With PBEsol, we obtain for the band of the torsion of NH2 bonded to Hf (2 modes per cell) at the reacting site after the step N-H* + N-Hf(NH2)3* → (N)2Hf(NH2)2* + NH3 (earlier: HfCl4 binds at N-H and loses Cl as HCl, then NH3 replaces the grafted group's Cl with NH2, releasing HCl (three times)) on (0001) surface of β-Si$_{3}$N$_{4}$ bearing 6.0 NH$_{2}$ and 6.0 NH per square nanometer (1.5 nm² per periodic cell) (remark: such values missed their lab check in r2SCAN+rVV10; the product may have lower forms; less sure, as it couples to atoms that were held) an intensity-weighted ⟨ν̃_harm⟩ of 407 cm⁻¹.
With rev-vdW-DF2, we obtain for the band of the symmetric Hf-O stretch of O bonded to two Al and Hf (mixed with the skeletal bend at Al bonded to six O; bend of OH bonded to two Al and Hf; one mode per cell) at the reacting site before the step O-H* + (O)2HfCl2* → (O)3HfCl* + HCl (earlier: HfCl4 binds at O-H and loses Cl as HCl, then the grafted group loses Cl as HCl to another O-H) on α-Al$_{2}$O$_{3}$(0001) (hydroxylated, bridging OH: 15.3 nm⁻²) (1.4 nm² per periodic cell) (remark: such values missed their lab check in r2SCAN+rVV10) a harmonic frequency of 856 cm⁻¹.